Calculated properties

- an O vacancy with added H near the interface of amorphous SiO2 on amorphous InGaZnO4, 6.4 Å into the amorphous InGaZnO4 from interface 1: r2SCAN (remark: one site in one model; a nearby site is lower; a lower state of another sort isn't counted; a lower structure may be missing; the passivant doesn't stay bonded at the defect; includes a wider rearrangement of the stack; an unsure charge correction; not checked against measurements) ΔE<sub>pass</sub> relative to H<sub>2</sub> molecules, E<sub>F</sub> at mid-gap of a-InGaZnO<sub>4</sub> (negative = exothermic) -2.27 eV